TiC gate on 1.8 nm HfO2 with a 0.4 nm SiO2 interfacial layer, 2 N in the oxygen plane and 4 Hf in the plane of contact by VASP (PBE) -> transistor threshold voltage VTH -0.0583 V, channel carrier density ns 16.3 10¹²/cm², WF_eff 4.13 eV
potassium azide (KN3) (R-3m) by r2SCAN+rVV10 -> volumetric mass density 1.71 g/cc, energy relative to competing phases 43 meV/atom, E_coh 4.03 eV per atom [experimental value: KN3 (I4/mcm): density 2.038 g/cm³]
Pt3Ga/Ru(0001), 170 °C, 10000 Pa by VASP (RPBE) -> energy change of the most favourable swap with the second atomic layer 1.05 eV, E_act for O + H 0.95 eV, ΔE‡(OH + H) 0.74 eV, log10(cleaning time/s) -1.21
crystal of SnSe grown at anion share 1 and a temperature of 500 °C, with sodium doping of 10^19.5 per cm³ by HSE (33% exact exchange) defect energies in mass action -> log10 of the free hole concentration p in cm⁻³ 19.52, supersaturation in energy terms -0.0349 eV
SrMo2N3 (C2/m), (10-1) facet by r2SCAN+rVV10 -> WF 2.92 eV
Mg15Os6Sb2H36 (Imm2) by r2SCAN -> volumetric mass density 5.08 g/cc, energy relative to competing phases 1 meV/atom, E_coh 3.18 eV per atom
RhPtGe (Pnma), (112) facet by r2SCAN -> WF 4.89 eV
La3Si (I4/mmm) by PBE -> cell volume per atom 28.8 A^3/atom
crystal of Ga2O3 grown at anion share 1 and a temperature of 1300 °C, with magnesium doping of 10^19.2 per cm³ by VASP (PBEsol with hybrid band edges) -> acceptor energy level 1.14 eV
NiPtAs (P4/nmm) by r2SCAN -> magnetization M 0.00 μ_B/atom
CaSbO2I (P21/m) by r2SCAN -> magnetization M 0.00 μ_B/atom
BaPdAu (P63/mmc) by r2SCAN+rVV10 -> formation energy -0.65 eV per atom
Eu2Ir2GaC (Immm) by r2SCAN -> calculated bandgap energy 0.00 eV
Li2EuTe2 (P-3m1) by r2SCAN+rVV10 (remark: the magnetic order is undecided) -> magnetization M 1.40 μ_B/atom
WS2, doped with 10^20.62 cm⁻³ Nb, grown at 600 °C with anion share 0.7 by VASP (PBEsol with hybrid band edges) -> log10 of the free hole concentration p in cm⁻³ 20.62, acceptor energy level 0.186 eV, supersaturation in energy terms 0.382 eV
AgPb2Se6 (I4/mcm), (101) surface by r2SCAN+rVV10 -> surface energy per unit area 0.45 J/m^2